3C-SiC (F-43m), Zr on C's site by r2SCAN => nearest-neighbor Zr-Si distance (charge state +4) 2.38 Å, Δr(Zr) from the lattice site, q = +4 1.06 Å, nearest-neighbor Zr-Si distance (charge state +3) 2.39 Å, Δr(Zr) from the lattice site, q = +3 0.98 Å, nearest-neighbor Zr-C distance (charge state +2) 2.20 Å, Δr(Zr) from the lattice site, q = +2 1.27 Å
diamond cubic Si (Fd-3m), Zr on Si's site by DD-RSH-CAM => nearest-neighbor Zr-Si distance (charge state +2) 2.60 Å, Δr(Zr) from the lattice site, q = +2 0.96 Å, nearest-neighbor Zr-Si distance (charge state +1) 2.57 Å, Δr(Zr) from the lattice site, q = +1 0.90 Å, nearest-neighbor Zr-Si distance (charge state 0) 2.52 Å, Δr(Zr) from the lattice site, q = 0 0.96 Å